Calculated properties

* monoclinic ZnWO4(010)/orthorhombic AlGaN2(010) [wurtzite (10-10)] junction: r²SCAN+rVV10 work of separation 1.80 J/m², shortest distance across 1.98 Å, interface dipole -0.424 eV
* tetragonal SrHCl(001)/cubic SrS(100) junction: r²SCAN+rVV10 work of separation 0.738 J/m², shortest distance across 2.83 Å, interface dipole 0.990 eV
* P63/mmc MoS2(0001) on Fd-3m Ge(100), fit 2: r²SCAN+rVV10 work of separation 0.440 J/m², shortest distance across 2.62 Å, interface dipole 0.340 eV
* rock-salt KF(100)/hexagonal BN(0001) junction: r²SCAN+rVV10 work of separation 0.269 J/m², shortest distance across 3.18 Å, interface dipole 0.0122 eV
* P63/mmc Hf(0001) on Pa-3 CuS2(100): r²SCAN+rVV10 work of separation 5.30 J/m², shortest distance across 2.41 Å, contact potential -0.722 eV
* Pm-3m MgAg(100) on I4/mmm NbGa3(112): r²SCAN+rVV10 work of separation 2.17 J/m², shortest distance across 2.58 Å, contact potential -0.142 eV
* hexagonal SrCuAs(10-10)/cubic GaSb(100) junction: r²SCAN+rVV10 work of separation 1.08 J/m², shortest distance across 2.51 Å, interface dipole -0.386 eV
* hexagonal AlN(11-20)/α-Cr2O3(01-12) junction: r²SCAN+rVV10 work of separation 3.60 J/m², shortest distance across 1.83 Å, interface dipole -0.0359 eV